{"formula": "Ca2ZnO2ClBr", "sg": "I4mm", "xc": "GAM", "V/N [Å³ per atom]": 19.3}
{"formula": "GeSiO4", "sg": "Pmmm", "xc": "rigid-ion Morse (force field)", "V/N [Å³ per atom]": 8.9}
{"formula": "Pb₇SSe₅Te", "sg": "R3m", "xc": "GGA-PBEsol", "V/N [Å³ per atom]": 28.6}
{"formula": "LiLuSTe", "sg": "P3m1", "xc": "r²SCAN", "V/N [Å³ per atom]": 25.6}
{"formula": "Sr₃CaSe₄", "sg": "Cmmm", "xc": "GGA-PBEsol", "V/N [Å³ per atom]": 28.6}
{"formula": "TaRh₂Ni", "sg": "P4/mmm", "xc": "optB88-vdW", "V/N [Å³ per atom]": 14.1}
{"formula": "WMoRhPt", "sg": "Pmmm", "xc": "GAM", "V/N [Å³ per atom]": 15.1}
{"formula": "MoPt2-type CrNi₂", "xc": "r²SCAN", "V/N [Å³ per atom]": 10.6}